Relaxed structures from a DFT study of these cases:
- an N vacancy with added 2 H near the interface of Si3N4 on the polar faces of Al0.25Ga0.75N
- an N vacancy near the interface of Si3N4 on the polar faces of Al0.25Ga0.75N

They can include metastable forms and reference structures, such as a clean host or a free molecule. Learned potentials proposed many of the starting structures, and made any amorphous part.

A periodic cell (Al20Ga55H23N145Si50, net moment 1 μB), relaxed in r2SCAN:
293
Lattice="11.4786 0 0 -0.4415 11.4701 0 -0.3003 -0.2072 23.7841" pbc="T T T"
H 7.258 10.341 0.015
N 10.2 1.196 0.48
N 0.046 6.625 0.546
N 9.181 4.403 0.681
N 6.994 1.981 0.784
N 3.838 2.712 0.833
N 0.755 3.516 0.842
N 6.096 5.027 0.764
N 2.122 8.899 0.84
N 10.561 9.68 0.82
N 4.313 11.073 0.774
N 1.635 0.417 0.947
N 3.101 5.805 0.943
N 8.306 7.372 0.915
N 5.243 8.042 0.905
N 7.468 10.425 0.999
Ga 8.744 2.497 1.244
Ga 10.141 7.857 1.331
Al 9.248 10.969 1.313
Ga 6.537 0.281 1.426
Ga 3.361 0.891 1.433
Al 0.405 1.678 1.362
Ga 5.691 3.191 1.396
Ga 10.957 4.869 1.402
Ga 7.84 5.572 1.442
Al 4.764 6.269 1.444
Ga 1.792 7.05 1.377
Al 0.837 10.189 1.414
Ga 2.582 4.096 1.455
Ga 6.986 8.635 1.535
Ga 3.899 9.33 1.493
N 9.221 10.946 3.231
N 0.351 1.763 3.277
N 8.786 2.524 3.255
N 10.961 4.854 3.313
N 10.097 7.85 3.292
N 0.852 10.084 3.325
N 6.52 0.216 3.371
N 3.482 0.962 3.381
N 5.655 3.33 3.353
N 2.568 4.065 3.404
N 7.821 5.555 3.367
N 4.816 6.338 3.368
N 1.727 7.121 3.371
N 6.94 8.624 3.445
N 3.885 9.33 3.418
Ga 1.676 0.452 3.924
Ga 10.09 1.25 3.947
Ga 6.991 2.025 3.929
Al 3.03 5.839 3.925
Ga 10.538 9.658 3.932
Ga 3.895 2.763 3.985
Ga 0.797 3.528 3.972
Ga 9.199 4.295 3.954
Al 6.079 5.066 3.968
Ga -0.04 6.618 3.995
Ga 8.325 7.354 3.973
Al 5.206 8.09 4.005
Al 2.125 8.864 4
Ga 7.449 10.446 3.966
Ga 4.335 11.154 4.031
N 1.675 0.474 5.899
N 10.083 1.243 5.901
N 6.976 1.978 5.898
N 3.878 2.767 5.926
N 0.757 3.566 5.929
N 9.246 4.317 5.907
N 6.089 5.06 5.853
N 2.973 5.864 5.852
N -0.048 6.578 5.947
N 8.32 7.38 5.912
N 5.171 8.153 5.882
N 2.142 8.868 5.904
N 10.519 9.668 5.883
N 7.411 10.479 5.918
N 4.354 11.149 5.98
Al 6.532 0.236 6.527
Ga 8.747 2.516 6.517
Ga 5.653 3.274 6.529
Ga 2.555 4.068 6.525
Al 10.972 4.829 6.541
Ga 7.859 5.572 6.484
Ga 4.752 6.343 6.501
Al 1.696 7.114 6.511
Ga 10.1 7.892 6.537
Ga 6.955 8.669 6.49
Al 3.871 9.389 6.519
Ga 3.436 0.982 6.564
Ga 0.369 1.758 6.565
Ga 0.808 10.16 6.563
Ga 9.199 10.931 6.553
N 6.515 0.251 8.427
N 10.979 4.839 8.45
N 7.808 5.57 8.417
N 1.684 7.122 8.411
N 6.909 8.665 8.43
N 3.888 9.365 8.406
N 3.394 1.024 8.522
N 0.395 1.733 8.536
N 8.739 2.528 8.461
N 5.609 3.307 8.484
N 2.591 4.03 8.484
N 4.794 6.351 8.453
N 10.075 7.938 8.48
N 0.807 10.207 8.542
N 9.199 10.935 8.51
Ga 9.186 4.334 9.022
Al 6.071 5.068 9.011
Ga 8.275 7.392 8.971
Al 5.185 8.125 9.01
Ga 10.068 1.261 9.119
Ga 6.958 2.025 9.107
Al 3.878 2.778 9.106
Ga 0.827 3.547 9.147
Ga 2.997 5.838 9.089
Ga -0.082 6.661 9.099
Ga 2.131 8.888 9.126
Ga 7.401 10.446 9.078
Ga 4.29 11.169 9.065
Al 1.688 0.475 9.171
Ga 10.524 9.697 9.236
N 6.088 5.069 10.887
N 8.249 7.408 10.864
N 5.154 8.139 10.893
N 3.884 2.79 10.995
N 9.186 4.352 10.964
N 2.942 5.867 11.03
N 7.404 10.456 11.031
N 4.243 11.098 10.998
N 1.638 0.468 11.084
N 10.045 1.333 11.062
N 7.023 2.018 11.079
N -0.092 6.745 11.06
N 2.16 8.842 11.099
N 0.796 3.538 11.156
N 10.505 9.751 11.295
Ga 7.822 5.643 11.443
Ga 10.963 4.926 11.535
Ga 4.758 6.331 11.55
Ga 6.913 8.652 11.514
Ga 6.435 0.204 11.626
Al 8.765 2.612 11.592
Ga 5.652 3.298 11.637
Al 3.906 9.332 11.608
Ga 3.434 0.999 11.717
Al 0.33 1.734 11.661
Al 1.675 7.104 11.696
Ga 2.609 4.078 11.795
Ga 9.895 7.952 11.792
Ga 9.096 11.066 11.768
Ga 0.915 10.138 11.883
H 0.213 1.524 13.239
H 3.625 1.069 13.288
N 8.97 2.992 13.408
N 6.912 8.371 13.415
N 5.652 11.326 13.447
N 5.669 3.51 13.54
N 10.774 5.341 13.481
N 8.059 5.83 13.483
N 4.997 6.24 13.456
N 1.648 7.059 13.592
N 4.076 8.811 13.575
N 2.985 4.295 13.659
N 9.042 0.006 13.789
H 7.109 5.637 13.821
Si 8.424 7.653 13.809
N 1.546 9.787 13.834
H 6.624 3.523 13.881
H -0.063 4.613 13.905
H 10.847 8.042 13.946
H 4.302 9.763 13.919
Si 9.192 4.598 13.962
Si 5.455 7.735 14.057
H 0.436 2.684 14.248
Si 4.597 4.73 14.166
Si 0.098 6.82 14.262
Si 2.479 8.373 14.335
H 9.351 10.998 14.335
Si 5.493 1.179 14.49
Si 6.977 11.16 14.492
Si 8.822 1.725 14.568
N 0.551 3.44 14.942
N 7.253 1.351 15.112
Si 2.215 3.864 15.107
Si 0.913 10.588 15.131
N 1.522 0.792 15.399
N 9.228 4.358 15.621
N 8.605 7.942 15.58
N 10.687 10.615 15.556
N 3.374 2.68 15.71
N 10.107 1.835 15.761
N 5.756 7.653 15.76
N 6.638 10.165 15.818
N 4.618 0.288 15.871
N 4.738 4.811 15.919
N -0.276 6.722 15.947
Si 10.641 3.448 16.017
N 2.88 8.05 16.024
Si -0.104 0.785 16.145
Si 3.032 1.123 16.184
H 9.13 5.145 16.252
N 1.995 5.204 16.271
Si 7.123 8.585 16.271
Si 9.879 7.574 16.721
Si 4.579 3.296 16.788
Si 4.44 7.887 16.787
N 1.333 10.008 16.773
Si 5.288 10.787 16.836
H 6.435 1.983 16.883
Si 3.502 5.348 17.055
Si 0.566 5.67 17.075
Si -0.32 10.184 17.177
N 5.728 2.311 17.549
N -0.378 4.151 17.483
Si 2.562 9.136 17.474
N 4.317 9.489 17.494
H 6.835 6.018 17.675
N 2.591 1.33 17.82
N 10.358 8.883 17.8
N -0.134 0.299 17.873
N 9.419 6.423 17.904
N 6.896 0.083 18.049
N 3.558 3.958 18.044
N 4.107 6.649 17.961
N 7.171 8.722 17.997
H 2.032 0.603 18.238
H 8.759 2.096 18.504
N 0.645 6.692 18.484
Si 7.955 5.97 18.629
Si 7.42 10.323 18.737
Si 2.701 2.718 18.795
Si 10.075 3.84 18.922
Si 5.954 1.251 18.999
N 9.644 2.166 19.002
N 8.376 4.406 19.18
Si 10.582 6.476 19.217
N 2.126 8.815 19.207
Si 10.381 0.654 19.296
N 9.016 10.631 19.375
Si 10.147 9.26 19.504
Si 6.532 8.092 19.564
Si 4.305 6.247 19.687
N 5.003 -0.076 19.811
N 1.317 3.011 19.824
Si 1.634 7.24 19.83
N 10.933 4.943 19.938
N 3.817 2.291 20.003
N 5.454 4.881 20.027
N 7.529 6.827 20.091
N 4.928 7.891 20.132
N 6.421 2.46 20.217
N 2.598 5.832 20.15
N 9.927 7.733 20.167
N 6.665 9.719 20.164
Si 7.129 4.033 20.287
N 2.162 0.294 20.38
Si 1.744 10.04 20.447
Si 1.14 4.63 20.478
N -0.002 9.86 20.468
Si 4.918 3.347 20.614
Si 3.797 0.726 20.653
Si 4.809 9.715 20.651
Si 1.15 1.578 20.913
N 11.01 0.915 21.008
H -0.366 10.673 20.981
Si 8.718 7.342 21.32
N 0.731 7.351 21.442
H 0.194 8.217 21.394
N 3.168 9.855 21.533
Si 7.286 10.065 21.767
N 8.39 0.256 22.01
N 7.367 4.305 22.03
N 0.785 4.812 22.189
N 9.565 6.008 22.22
N 8.231 8.717 22.169
H 7.581 0.8 22.334
N 4.093 0.927 22.334
N 4.532 3.631 22.27
N 5.558 10.131 22.257
Si 9.822 1.24 22.379
N 1.683 2.283 22.4
N 10.12 3.019 22.381
H 5.494 6.132 22.386
Si -0.147 6.227 22.513
Si 8.971 4.388 22.69
Si 5.782 4.741 22.792
Si 4.074 10.813 22.808
Si 3.44 2.401 22.895
Si 0.382 3.333 22.902
H 1.895 8.67 23.602
H 10.209 9.448 23.58
H 7.952 7.327 23.687
H 4.97 7.895 23.668

A periodic cell (Al20Ga55H23N145Si50, charge -1), relaxed in r2SCAN:
293
Lattice="11.4786 0 0 -0.4415 11.4701 0 -0.3003 -0.2072 23.7841" pbc="T T T"
H 7.235 10.333 0.006
N 10.198 1.194 0.47
N 0.044 6.624 0.543
N 9.181 4.403 0.679
N 6.987 1.979 0.772
N 3.835 2.708 0.834
N 0.754 3.514 0.837
N 6.093 5.025 0.766
N 2.116 8.896 0.834
N 10.554 9.676 0.811
N 4.31 11.068 0.767
N 1.63 0.412 0.933
N 3.097 5.802 0.929
N 8.298 7.368 0.908
N 5.234 8.037 0.9
N 7.459 10.421 0.987
Ga 8.736 2.496 1.242
Ga 10.134 7.854 1.33
Al 9.239 10.964 1.304
Ga 6.533 0.28 1.427
Ga 3.355 0.886 1.432
Al 0.401 1.674 1.358
Ga 5.688 3.186 1.399
Ga 10.955 4.866 1.402
Ga 7.836 5.569 1.444
Al 4.756 6.265 1.447
Ga 1.79 7.045 1.379
Al 0.829 10.186 1.409
Ga 2.58 4.095 1.457
Ga 6.977 8.631 1.532
Ga 3.892 9.326 1.492
N 8.772 2.521 3.245
N 9.206 10.941 3.218
N 0.342 1.759 3.267
N 10.949 4.85 3.308
N 10.083 7.844 3.285
N 0.839 10.079 3.316
N 6.507 0.213 3.365
N 3.471 0.957 3.376
N 5.645 3.324 3.351
N 2.559 4.064 3.402
N 7.807 5.549 3.363
N 4.802 6.333 3.367
N 1.718 7.116 3.365
N 6.924 8.618 3.438
N 3.873 9.324 3.413
Ga 1.664 0.447 3.926
Ga 10.077 1.246 3.938
Ga 6.979 2.019 3.938
Al 3.019 5.837 3.94
Ga 10.524 9.654 3.929
Ga 3.884 2.758 3.988
Ga 0.786 3.524 3.972
Ga 9.187 4.29 3.956
Al 6.065 5.061 3.972
Ga -0.051 6.614 3.995
Ga 8.308 7.348 3.975
Al 5.19 8.084 4.013
Al 2.112 8.86 4.001
Ga 7.433 10.44 3.966
Ga 4.323 11.147 4.035
N 1.658 0.47 5.888
N 10.062 1.24 5.88
N 6.958 1.97 5.9
N 3.863 2.763 5.923
N 0.741 3.565 5.92
N 9.227 4.311 5.899
N 6.067 5.052 5.851
N 2.958 5.864 5.86
N -0.062 6.574 5.937
N 8.293 7.369 5.904
N 5.147 8.143 5.887
N 2.123 8.862 5.898
N 10.496 9.661 5.871
N 7.385 10.47 5.908
N 4.336 11.138 5.978
Al 6.512 0.225 6.538
Ga 8.733 2.509 6.524
Ga 5.636 3.269 6.542
Ga 2.538 4.065 6.532
Al 10.951 4.828 6.541
Ga 7.836 5.561 6.494
Ga 4.738 6.333 6.526
Al 1.677 7.115 6.527
Ga 10.074 7.88 6.531
Ga 6.932 8.661 6.503
Al 3.846 9.379 6.536
Ga 9.174 10.93 6.545
Ga 3.42 0.975 6.564
Ga 0.346 1.756 6.557
Ga 0.787 10.154 6.564
N 6.489 0.238 8.434
N 10.952 4.84 8.437
N 7.775 5.548 8.416
N 1.659 7.129 8.422
N 6.877 8.654 8.433
N 3.852 9.352 8.42
N 3.38 1.02 8.51
N 0.367 1.739 8.508
N 8.724 2.518 8.46
N 5.589 3.295 8.492
N 2.574 4.031 8.483
N 4.78 6.333 8.478
N 10.037 7.912 8.453
N 0.772 10.21 8.521
N 9.159 10.939 8.479
Ga 9.164 4.329 9.04
Ga 8.241 7.368 8.984
Al 5.154 8.116 9.036
Al 1.662 0.483 9.147
Ga 10.053 1.244 9.134
Ga 6.948 2.013 9.107
Al 3.854 2.771 9.108
Ga 0.799 3.553 9.135
Al 6.058 5.045 9.056
Ga 2.968 5.842 9.107
Ga -0.112 6.66 9.111
Ga 7.384 10.433 9.099
Ga 4.262 11.153 9.083
Ga 2.08 8.904 9.176
Ga 10.47 9.682 9.203
N 6.07 5.005 10.948
N 8.186 7.365 10.858
N 5.104 8.115 10.915
N 1.632 0.532 11.019
N 3.861 2.785 11.002
N 9.168 4.338 10.962
N 2.91 5.88 11.048
N 7.375 10.439 11.043
N 4.216 11.078 11.017
N 10.049 1.321 11.069
N 7.017 2.005 11.076
N 0.782 3.567 11.115
N -0.12 6.743 11.063
N 2.07 8.895 11.149
N 10.399 9.715 11.148
Ga 10.935 4.929 11.547
Ga 6.885 8.63 11.522
Ga 6.424 0.187 11.609
Al 0.331 1.766 11.646
Al 8.775 2.599 11.605
Ga 5.627 3.229 11.627
Ga 7.808 5.621 11.568
Ga 4.734 6.295 11.569
Ga 3.396 0.981 11.706
Al 1.633 7.138 11.719
Al 3.841 9.31 11.654
Ga 2.572 4.086 11.79
Ga 9.843 7.964 11.77
Ga 0.71 10.269 11.936
Ga 9.097 11.05 11.853
H -0.121 11.001 13.139
H 0.302 1.793 13.226
H 3.546 1.101 13.274
N 6.05 0.02 13.443
N 8.977 2.999 13.41
N 6.92 8.32 13.414
N 10.841 5.287 13.5
N 8.132 5.834 13.478
N 5.031 6.079 13.463
N 1.681 7 13.625
N 4.153 8.655 13.603
N 8.984 0.056 13.719
N 5.587 3.124 13.735
N 2.975 4.23 13.672
Si 8.427 7.546 13.769
H 6.568 3.373 13.919
H 0.006 4.571 13.889
H 10.859 7.993 13.927
Si 9.173 4.622 13.965
H 4.369 9.595 13.974
N 1.808 9.707 13.953
Si 5.528 7.58 14.057
Si 4.577 4.626 14.212
H 0.457 2.706 14.256
Si 0.118 6.777 14.259
Si 2.565 8.266 14.395
Si 7.004 11.199 14.42
Si 5.671 1.348 14.488
Si 8.885 1.666 14.495
N 0.577 3.397 15.029
H 9.913 10.416 15.012
Si 2.209 3.869 15.141
Si 1.008 10.561 15.059
N 7.301 1.394 15.16
N 1.564 0.76 15.399
N 9.239 4.351 15.631
N 8.647 7.97 15.561
N 10.75 10.604 15.566
N 3.403 2.711 15.733
N 4.707 0.458 15.808
N 10.13 1.811 15.756
N 5.804 7.617 15.774
N 6.647 10.182 15.753
N 4.751 4.81 15.948
Si 10.63 3.441 16.027
N -0.261 6.715 15.955
Si -0.038 0.834 16.141
N 2.922 7.951 16.098
Si 3.075 1.147 16.163
Si 7.153 8.603 16.22
H 9.13 5.141 16.252
N 2.006 5.202 16.302
Si 9.888 7.562 16.707
Si 4.585 3.322 16.849
Si 4.503 7.893 16.804
N 1.359 10.009 16.768
Si 5.339 10.846 16.761
H 6.477 2.055 16.921
Si 3.515 5.383 17.07
Si 0.566 5.665 17.083
Si -0.254 10.177 17.225
Si 2.592 9.125 17.449
N 4.331 9.554 17.403
N -0.379 4.15 17.499
N 5.759 2.359 17.59
H 6.849 6.012 17.671
N 2.629 1.342 17.805
N 10.372 8.888 17.792
N -0.097 0.304 17.858
N 9.43 6.433 17.914
N 6.919 0.107 18.029
N 4.177 6.654 17.993
N 7.179 8.75 17.966
N 3.558 3.99 18.078
H 2.12 0.591 18.243
H 8.809 2.089 18.429
N 0.656 6.692 18.497
Si 7.965 5.969 18.626
Si 7.433 10.34 18.714
Si 2.712 2.727 18.801
Si 10.084 3.846 18.926
Si 5.981 1.258 19.003
N 9.656 2.165 18.991
N 8.387 4.41 19.195
Si 10.592 6.48 19.223
N 2.162 8.817 19.196
Si 10.4 0.661 19.284
N 9.034 10.641 19.355
Si 6.552 8.113 19.54
Si 10.153 9.262 19.494
Si 4.334 6.254 19.704
N 5.023 -0.069 19.807
N 1.327 3.016 19.825
Si 1.653 7.245 19.828
N 10.941 4.948 19.948
N 3.827 2.295 20.007
N 5.473 4.88 20.048
N 7.538 6.844 20.079
N 4.952 7.915 20.133
N 6.686 9.738 20.149
N 6.436 2.458 20.239
N 2.619 5.845 20.162
N 9.939 7.742 20.171
Si 7.139 4.034 20.297
N 2.179 0.299 20.369
N 0.018 9.867 20.435
Si 1.767 10.041 20.429
Si 1.149 4.637 20.479
Si 4.931 3.345 20.625
Si 4.829 9.723 20.646
Si 3.814 0.729 20.651
Si 1.163 1.581 20.909
N 11.023 0.919 20.998
H -0.344 10.679 20.952
Si 8.723 7.35 21.315
N 0.742 7.359 21.445
H 0.2 8.221 21.393
N 3.183 9.862 21.524
Si 7.299 10.075 21.757
N 8.4 0.265 21.996
N 7.372 4.312 22.038
N 0.794 4.816 22.191
N 9.568 6.014 22.217
N 8.241 8.728 22.162
N 5.572 10.142 22.249
H 7.59 0.809 22.315
N 4.101 0.929 22.332
N 4.535 3.632 22.277
Si 9.829 1.245 22.374
N 1.689 2.284 22.398
N 10.126 3.023 22.374
H 5.495 6.134 22.393
Si -0.142 6.231 22.513
Si 8.976 4.393 22.692
Si 5.784 4.743 22.798
Si 4.083 10.814 22.805
Si 3.444 2.4 22.898
Si 0.388 3.336 22.9
H 1.889 8.663 23.597
H 10.198 9.441 23.572
H 7.944 7.318 23.681
H 4.958 7.884 23.663

A periodic cell (Al20Ga55H23N145Si50, charge -1), relaxed in r2SCAN:
293
Lattice="11.4786 0 0 -0.4415 11.4701 0 -0.3003 -0.2072 23.7841" pbc="T T T"
H 7.329 10.299 0.014
N 10.203 1.197 0.474
N 0.043 6.63 0.535
N 9.173 4.406 0.676
N 7 1.973 0.776
N 3.836 2.711 0.836
N 0.752 3.522 0.837
N 6.097 5.021 0.767
N 2.141 8.892 0.832
N 10.576 9.677 0.815
N 4.31 11.077 0.777
N 1.649 0.411 0.937
N 3.115 5.8 0.936
N 8.314 7.367 0.917
N 5.258 8.037 0.907
N 7.486 10.416 1.004
Ga 8.75 2.493 1.246
Al 0.417 1.674 1.348
Ga 10.151 7.854 1.332
Al 9.267 10.963 1.317
Ga 6.55 0.268 1.417
Ga 3.371 0.889 1.44
Ga 5.698 3.18 1.397
Ga 10.953 4.87 1.397
Ga 7.842 5.568 1.447
Ga 1.802 7.042 1.363
Al 0.856 10.181 1.408
Ga 2.587 4.095 1.457
Al 4.776 6.264 1.451
Ga 7 8.628 1.542
Ga 3.917 9.325 1.495
N 8.812 2.502 3.25
N 9.253 10.925 3.23
N 0.381 1.742 3.263
N 10.983 4.832 3.305
N 10.125 7.83 3.288
N 0.888 10.063 3.315
N 6.554 0.193 3.365
N 3.517 0.941 3.381
N 5.687 3.308 3.354
N 2.6 4.045 3.401
N 7.846 5.536 3.365
N 4.85 6.318 3.37
N 1.762 7.101 3.359
N 6.972 8.603 3.447
N 3.925 9.308 3.418
Ga 1.71 0.432 3.921
Ga 10.123 1.228 3.944
Ga 7.021 1.998 3.939
Al 3.068 5.818 3.924
Ga 10.574 9.636 3.932
Ga 3.929 2.74 3.99
Ga 0.828 3.504 3.962
Ga 9.222 4.274 3.955
Al 6.113 5.043 3.979
Ga -0.005 6.594 3.983
Ga 8.353 7.33 3.978
Al 5.246 8.067 4.021
Al 2.165 8.843 3.993
Ga 7.482 10.421 3.978
Ga 4.373 11.132 4.04
N 3.041 5.827 5.843
N 1.733 0.44 5.884
N 10.132 1.205 5.891
N 7.023 1.935 5.905
N 3.936 2.729 5.928
N 0.812 3.521 5.911
N 9.283 4.281 5.899
N 6.147 5.024 5.862
N 0.013 6.531 5.924
N 8.365 7.34 5.906
N 5.237 8.115 5.899
N 2.207 8.832 5.888
N 10.574 9.627 5.876
N 7.462 10.436 5.925
N 4.412 11.112 5.988
Ga 8.799 2.477 6.523
Ga 5.709 3.24 6.547
Ga 2.609 4.032 6.517
Al 11.019 4.778 6.517
Ga 7.913 5.544 6.518
Ga 4.817 6.303 6.524
Al 1.762 7.076 6.489
Ga 10.151 7.838 6.516
Ga 7.024 8.628 6.535
Al 3.934 9.348 6.532
Ga 0.873 10.123 6.55
Al 6.593 0.19 6.554
Ga 3.491 0.942 6.573
Ga 0.422 1.712 6.559
Ga 9.253 10.893 6.561
N 11.034 4.752 8.401
N 1.781 7.072 8.371
N 10.159 7.84 8.432
N 3.974 9.311 8.416
N 6.599 0.187 8.457
N 3.471 0.975 8.533
N 0.468 1.667 8.516
N 8.802 2.473 8.455
N 5.681 3.266 8.503
N 2.665 3.983 8.466
N 7.88 5.541 8.454
N 4.884 6.298 8.476
N 7.011 8.611 8.481
N 0.902 10.162 8.505
N 9.282 10.877 8.502
Ga 9.248 4.279 9.041
Ga 0.017 6.559 9.029
Al 5.276 8.077 9.04
Ga 10.139 1.206 9.134
Ga 7.032 1.973 9.12
Al 3.945 2.734 9.105
Ga 0.891 3.486 9.111
Al 6.162 5.017 9.066
Ga 3.075 5.79 9.082
Ga 8.393 7.35 9.068
Ga 2.201 8.835 9.123
Ga 4.369 11.112 9.086
Al 1.759 0.419 9.175
Ga 10.62 9.592 9.171
Ga 7.513 10.398 9.154
N 0.095 6.542 10.931
N 5.256 8.081 10.917
N 3.948 2.74 11.002
N 9.24 4.287 10.964
N 6.195 4.996 10.962
N 3.049 5.802 11.019
N 8.444 7.393 10.986
N 4.332 11.034 11.026
N 1.73 0.421 11.106
N 10.124 1.304 11.055
N 7.08 1.968 11.085
N 0.885 3.458 11.077
N 2.232 8.783 11.082
N 10.66 9.551 11.093
N 7.564 10.422 11.122
Ga 11.036 4.798 11.508
Al 8.826 2.553 11.626
Ga 5.712 3.222 11.639
Ga 7.936 5.633 11.567
Ga 4.846 6.264 11.558
Ga 7.033 8.617 11.577
Al 3.963 9.254 11.613
Ga 6.557 0.147 11.651
Ga 3.523 0.943 11.697
Al 0.401 1.694 11.665
Al 1.764 7.029 11.66
Ga 2.634 4.029 11.765
Ga 10.265 7.792 11.807
Ga 9.414 10.97 11.85
Ga 0.918 10.078 11.874
H 10.595 11.1 12.971
H 0.363 1.798 13.233
H 3.785 1.179 13.318
H 9.075 8.66 13.314
N 8.844 3.024 13.431
N 10.842 5.149 13.429
N 6.751 8.321 13.447
N 6.018 0.041 13.452
N 8.238 5.965 13.469
N 4.969 6.092 13.467
N 1.546 7.055 13.543
N 3.99 8.709 13.58
N 5.515 3.176 13.699
N 2.904 4.241 13.653
N 1.479 9.774 13.839
H 0.004 4.485 13.89
Si 9.172 4.647 13.939
Si -0.135 6.841 13.947
N 8.846 0.145 13.97
H 6.482 3.386 13.97
Si 8.215 7.623 13.953
H 4.237 9.638 13.964
Si 5.355 7.614 14.071
Si 4.499 4.643 14.204
H 0.4 2.673 14.305
Si 2.359 8.337 14.327
Si 5.431 1.37 14.424
H 9.182 11.093 14.395
Si 8.687 1.807 14.643
Si 6.835 11.291 14.577
N 0.51 3.381 15.057
Si 2.128 3.894 15.123
Si 0.797 10.606 15.095
N 7.069 1.497 15.211
N 1.435 0.811 15.37
N 9.18 4.4 15.606
N 10.585 10.656 15.567
N 3.32 2.721 15.713
N 8.44 7.972 15.66
N 4.54 0.435 15.789
N 9.994 1.888 15.823
N -0.415 6.85 15.775
N 5.633 7.662 15.782
N 6.476 10.208 15.816
N 4.657 4.822 15.943
Si 10.565 3.49 16.043
N 2.762 8.063 16.034
Si -0.199 0.83 16.128
Si 2.929 1.166 16.156
H 9.062 5.201 16.211
N 1.916 5.27 16.233
Si 6.973 8.633 16.286
Si 9.782 7.635 16.688
Si 4.482 3.335 16.844
Si 4.321 7.941 16.783
N 1.234 10.055 16.755
Si 5.171 10.876 16.802
H 6.332 2.045 16.898
Si 0.458 5.798 16.953
Si 3.402 5.396 17.05
Si -0.409 10.234 17.172
N 4.187 9.579 17.439
N 11.031 4.255 17.471
Si 2.449 9.183 17.451
N 5.632 2.355 17.589
H 6.768 6.064 17.675
N 2.512 1.366 17.805
N 10.264 8.936 17.793
N -0.197 0.349 17.874
N 9.358 6.478 17.888
N 6.81 0.13 18.042
N 4.015 6.695 17.963
N 7.053 8.777 18.003
N 3.44 4.009 18.057
H 1.92 0.651 18.2
N 0.57 6.775 18.407
H 8.723 2.168 18.502
Si 7.898 6.019 18.615
Si 7.333 10.372 18.732
Si 2.616 2.745 18.801
Si 10.032 3.913 18.905
Si 5.888 1.289 19.009
N 9.604 2.234 19.008
N 8.322 4.458 19.176
Si 10.529 6.538 19.179
N 2.059 8.861 19.195
Si 10.319 0.705 19.287
N 8.937 10.686 19.37
Si 10.072 9.309 19.492
Si 6.466 8.133 19.566
Si 4.232 6.286 19.677
N 4.944 -0.043 19.819
N 1.24 3.039 19.829
Si 1.561 7.28 19.779
N 10.891 5.016 19.925
N 3.751 2.326 20.003
N 5.386 4.918 20.022
N 2.516 5.87 20.124
N 7.469 6.871 20.085
N 4.86 7.93 20.128
N 6.364 2.5 20.222
N 9.867 7.777 20.155
N 6.603 9.761 20.169
Si 7.078 4.071 20.28
N 2.106 0.325 20.38
Si 1.68 10.069 20.444
Si 1.081 4.671 20.462
N -0.069 9.898 20.459
Si 4.86 3.383 20.61
Si 3.738 0.757 20.656
Si 4.749 9.747 20.654
Si 1.094 1.606 20.915
N 10.956 0.941 21.006
H -0.428 10.715 20.97
Si 8.668 7.377 21.31
N 0.672 7.381 21.411
H 0.126 8.243 21.371
N 3.108 9.881 21.535
Si 7.232 10.099 21.765
N 8.343 0.287 22.027
N 7.334 4.331 22.025
N 0.745 4.838 22.179
N 9.523 6.041 22.218
N 8.179 8.75 22.166
N 4.05 0.945 22.335
N 4.495 3.653 22.275
N 5.506 10.15 22.259
H 7.545 0.824 22.388
Si 9.788 1.259 22.379
N 1.651 2.305 22.398
N 10.094 3.041 22.381
H 5.458 6.143 22.403
Si -0.186 6.252 22.496
Si 8.943 4.41 22.684
Si 5.756 4.751 22.798
Si 4.03 10.83 22.811
Si 3.409 2.417 22.9
Si 0.356 3.358 22.899
H 1.92 8.669 23.594
H 10.227 9.448 23.574
H 7.958 7.312 23.69
H 4.988 7.889 23.67
